DFT results

Task: estimate the PET-OMat-S (machine-learned potential) result for Sc5Pt4Sn in P4/mmm.
Answer: mean atomic volume 19.1 Å³ per atom